Computed values

When Cr3 Fe2 O12 (space group P21/c) (temperature: 300) is calculated with Boltzmann equation in r2SCAN, the mean relative phonon linewidth at room temperature (BTE, r2SCAN) is 6.70 % and the coherence fraction κC/(κP + κC) at room temperature from r2SCAN BTE calculations is 68.00 %.